[DFT (LDA)] wurtzite AlN co-doped with Zn (8.33% of cation sites) and Zr (8.33% of cation sites), film orientation (0001), -1% biaxial strain, single quasi-random Al40Zn4Zr4N48 supercell, mono-domain (remark: not checked against measurements): C11 = 364 GPa, C12 = 160 GPa, C13 = 125 GPa, C33 = 337 GPa, C44 = 94 GPa
[DFT (LDA)] wurtzite AlN co-doped with Zn (16.7% of cation sites) and Zr (16.7% of cation sites), film orientation (0001), 0% biaxial strain, single quasi-random Al32Zn8Zr8N48 supercell, mono-domain (remark: not checked against measurements): C11 = 311 GPa, C12 = 149 GPa, C13 = 131 GPa, C33 = 253 GPa, C44 = 89 GPa
[DFT-HSE06] Hf0.5Zr0.5O2 (polar orthorhombic Pca2₁) doped with Sb on 6.25% of the cation sublattice and charge-balanced by vacancies on 1.56% of O sites, stress-free, one Hf15Zr15Sb2O63 SQS, monodomain, 1 = long axis, 3 = polarization direction with fluorite as the nonpolar reference (remark: not checked against measurements): C11 = 336 GPa, C22 = 371 GPa, C33 = 371 GPa, C23 = 119 GPa, C13 = 98 GPa, C12 = 130 GPa
[DFT-r2SCAN] wurtzite AlN with Sc on 45.8% of the cation sites, stress-free, one quasi-random Al26Sc22N48 cell, single domain: C11 = 292 GPa, C12 = 152 GPa, C13 = 137 GPa, C33 = 148 GPa, C44 = 105 GPa
[DFT (LDA)] wurtzite GaN with Be on 16.7% of the cation sites and Si on 16.7% of the cation sites, stress-free, one quasi-random Ga32Be8Si8N48 cell, single domain (remark: not checked against measurements): C11 = 375 GPa, C12 = 128 GPa, C13 = 99 GPa, C33 = 421 GPa, C44 = 106 GPa
[DFT-PBEsol] Hf0.5Zr0.5O2 (polar orthorhombic Pca2₁) doped with Gd on 6.25% of the cation sublattice and charge-balanced by vacancies on 1.56% of O sites, ε_biax = -3%, (001) film, one Hf15Zr15Gd2O63 SQS, monodomain, axes: 1 long, 3 along P (P = 0 in fluorite) (remark: not checked against measurements): C11 = 435 GPa, C22 = 366 GPa, C33 = 407 GPa, C23 = 150 GPa, C13 = 148 GPa, C12 = 208 GPa
[r²SCAN+rVV10] wurtzite GaN co-doped with Mg (8.33% of cation sites) and Nb (4.17% of cation sites), unstressed single-domain crystal, disorder represented by a single Ga42Mg4Nb2N48 quasirandom cell (remark: not checked against measurements): C11 = 334 GPa, C12 = 132 GPa, C13 = 102 GPa, C33 = 353 GPa, C44 = 89 GPa
[DFT-HSE06] vacancy-compensated Mg-doped wurtzite Al0.75Sc0.25N (Mg on 12.5% of cation sites, vacancies on 4.17% of N sites), unstressed single-domain crystal, disorder represented by a single Al30Sc12Mg6N46 quasirandom cell (remark: not checked against measurements): C11 = 271 GPa, C12 = 132 GPa, C13 = 113 GPa, C33 = 182 GPa, C44 = 91 GPa
[DFT-r2SCAN] polar orthorhombic (Pca21) HfO2 with La on 3.12% of the cation sites and Nb on 3.12% of the cation sites, stress-free, one Hf30LaNbO64 SQS, monodomain, 1 = long axis, 3 = polarization direction with fluorite as the nonpolar reference (remark: not checked against measurements): C11 = 354 GPa, C22 = 404 GPa, C33 = 392 GPa, C23 = 132 GPa, C13 = 103 GPa, C12 = 138 GPa
[r²SCAN+rVV10] ZrO2 (polar orthorhombic Pca2₁) doped with Yb on 6.25% of the cation sublattice and charge-balanced by vacancies on 1.56% of O sites, stress-free, one Zr30Yb2O63 SQS, monodomain, 1 = long axis, 3 = polarization direction with fluorite as the nonpolar reference (remark: not checked against measurements): C11 = 361 GPa, C22 = 377 GPa, C33 = 372 GPa, C23 = 126 GPa, C13 = 113 GPa, C12 = 147 GPa
[r²SCAN+rVV10] wurtzite Al0.67Sc0.33N with Lu on 16.7% of the cation sites, stress-free, one quasi-random Al24Sc16Lu8N48 cell, single domain (remark: not checked against measurements): C11 = 270 GPa, C12 = 155 GPa, C13 = 136 GPa, C33 = 156 GPa, C44 = 104 GPa
[DFT-PBEsol] wurtzite GaN co-doped with Ca (16.7% of cation sites) and Nb (8.33% of cation sites), unstressed single-domain crystal, disorder represented by a single Ga36Ca8Nb4N48 quasirandom cell (remark: not checked against measurements): C11 = 248 GPa, C12 = 117 GPa, C13 = 102 GPa, C33 = 236 GPa, C44 = 63 GPa